First-principles data

| crystal | space group | method | PBEsol ⟨F⟩ of H [N/m] |
|---|---|---|---|
| hexagonal Pd2PrH2 | P6/mmm | PBEsol, harmonic | 49 |